First-principles data

| formula | symmetry | theory | result |
|---|---|---|---|
| Ba2SrMg9 | R-3m | r2SCAN | 5p-projected electron count per Ba site in the occupied bands 6.0; occupied Ba 5p band center relative to the Fermi level -14.06 eV |
| double perovskite Ba2ScNbO6 | Fm-3m, no. 225 | r2SCAN | 2p-projected electron count per O site in the occupied bands 5.1; occupied O 2p band center relative to the valence band maximum -1.80 eV |
| YMnAl2 | Cmcm, no. 63 | r2SCAN | 4d-projected electron count per Y site in the occupied bands 2.2; occupied Y 4d band center relative to the Fermi level -1.89 eV; 3d-projected electron count per Mn site in the occupied bands 5.6; occupied Mn 3d band center relative to the Fermi level -2.85 eV; 3p-projected electron count per Al site in the occupied bands 2.4; occupied Al 3p band center relative to the Fermi level -2.45 eV |
| Tl9BiTe6 | I4/m, no. 87 | r2SCAN+rVV10 | 5s-projected electron count per Te site in the occupied bands 1.8; occupied Te 5s band center relative to the valence band maximum -10.58 eV; 5p-projected electron count per Te site in the occupied bands 4.3; occupied Te 5p band center relative to the valence band maximum -1.94 eV |
| Pd3Te2Se6 | R-3, no. 148 | r2SCAN | 4p-projected electron count per Se site in the occupied bands 4.2; occupied Se 4p band center relative to the Fermi level -3.68 eV |
| Sr2Rh4GaSb3 | P-4m2, no. 115 | r2SCAN | 4d-projected electron count per Rh site in the occupied bands 8.6; occupied Rh 4d band center relative to the Fermi level -2.55 eV; 4s-projected electron count per Ga site in the occupied bands 1.3; occupied Ga 4s band center relative to the Fermi level -6.54 eV; 4p-projected electron count per Ga site in the occupied bands 2.2; occupied Ga 4p band center relative to the Fermi level -3.00 eV |
| KAg3Te2 | C2/m, no. 12 | r2SCAN+rVV10 | 3p-projected electron count per K site in the occupied bands 6.0; occupied K 3p band center relative to the valence band maximum -14.58 eV; 4d-projected electron count per Ag site in the occupied bands 9.9; occupied Ag 4d band center relative to the valence band maximum -4.44 eV; 5s-projected electron count per Te site in the occupied bands 1.8; occupied Te 5s band center relative to the valence band maximum -11.35 eV |
| Nd2ThS5 | Pnma | r2SCAN | 5d-projected electron count per Nd site in the occupied bands 1.7; 6d-projected electron count per Th site in the occupied bands 2.3; 5f-projected electron count per Th site in the occupied bands 0.7; occupied Th 5f band center relative to the valence band maximum -1.48 eV; 3p-projected electron count per S site in the occupied bands 4.6; occupied S 3p band center relative to the valence band maximum -2.01 eV |